DFT results

We ran r²SCAN+rVV10 with HSE06 band edges on the W0.5Mo0.5Te2/MoSeS vdW heterojunction (remark: this method failed a lab check: barrier for holes) and found that its hole barrier from the lower sheet into the upper is -1.282 eV.
We ran r²SCAN+rVV10 with HSE06 band edges on the ZrSeS/PtSeTe vdW heterojunction (remark: unreliable, as it has next to no gap; this method failed a lab check: barrier for holes) and found that its hole barrier from the lower sheet into the upper is 1.210 eV.
When the InSe/ZrSe2 vdW heterojunction is calculated with r²SCAN+rVV10 with HSE06 band edges (remark: this method failed a lab check: barrier for holes), the hole barrier from the lower sheet into the upper is 0.485 eV.
We ran r²SCAN+rVV10 with HSE06 band edges on MoSi2N4 on GeS (remark: this method failed a lab check: barrier for holes) and found that its hole barrier from the lower sheet into the upper is 0.515 eV.
We ran r²SCAN+rVV10 with HSE06 band edges on the phosphorene/MoSeTe vdW heterojunction (remark: this method failed a lab check: barrier for holes) and found that its hole barrier from the lower sheet into the upper is 0.327 eV.
When the arsenene/SnSe2 vdW heterojunction is calculated with r²SCAN+rVV10 with HSE06 band edges (remark: this method failed a lab check: barrier for holes), the hole barrier from the lower sheet into the upper is -0.812 eV.
When WSe2 on SbI3 is calculated with r²SCAN+rVV10 with HSE06 band edges (remark: this method failed a lab check: barrier for holes), the hole barrier from the lower sheet into the upper is -1.204 eV.
We ran r²SCAN+rVV10 with HSE06 band edges on HfSeS on HfSSe (remark: this method failed a lab check: barrier for holes) and found that its hole barrier from the lower sheet into the upper is -0.064 eV.